Calculated properties

With N12, we obtain for Mg6S5 (space group C2/m) a hole mass (harmonic mean over directions) of 0.612 m_e. With BEEF-vdW, we obtain for Hf3CB2 (space group I4/mmm) a volume of 13.5 Å³ per atom.